DFT results

formula & system & theory & remark & penetration energy of the molecule through the preadsorbed layer vs. gas phase [eV] \\
\hline
MoCl$_4$ on silicon-terminated tetragonal MoSi$_2$(112) with a pre-existing N(CH$_3$)$_2$ coverage of 4.0 per nm² & 1.24 nm² cell & r2SCAN+rVV10//rev-vdW-DF2 & a rough estimate, and no saddle; the path's top lies elsewhere & -0.23 \\
H$_2$* on Cl-precovered Mo(321), 7.2 Cl nm⁻² & 1.11 nm² cell & optB88-vdW//rev-vdW-DF2 & a rough estimate, and no saddle & 0.30 \\